First-principles data

| Formula | Symmetry | System | Functional | Remark | E_surf [J/m^2] |
|---|---|---|---|---|---|
| Al₄GeSb₂Se (102) | I4̄2m, tetragonal | - | r2SCAN+rVV10 | - | 0.79 |
| As₄BeCdSn₂ (110) | I4̄, tetragonal | - | r2SCAN+rVV10 | - | 0.79 |
| In₇Pt₂Zr (101) | I4/mmm, tetragonal | - | r2SCAN | - | 0.83 |
| Mg₂SSe (201) | P4̄m2, tetragonal | - | r2SCAN+rVV10 | - | 0.86 |
| BaGaLaO₄ (012) | P2₁2₁2₁, orthorhombic | - | r2SCAN | - | 1.01 |
| γ''-iron mononitride (110) | - | no spin | r2SCAN | - | 1.79 |
| AuInSr (210) | Pnma, orthorhombic | - | r2SCAN | - | 0.68 |
| Ag2CuSnS4 | I-42m | (111) surface | r2SCAN+rVV10 | - | 0.61 |
| BiInSn₃ (101) | P2₁/m, monoclinic | - | r2SCAN+rVV10 | perhaps lowered by a distortion | 0.50 |
| Ba₃Ga₂N₄ (001) | Pnna, orthorhombic | - | r2SCAN | - | 0.71 |
| AsCdLaO (102) | P4/nmm, tetragonal | - | r2SCAN+rVV10 | - | 0.81 |
| AlLa₈O₂₄Sc₇ (11̄0) | P1̄, triclinic | - | r2SCAN | - | 1.27 |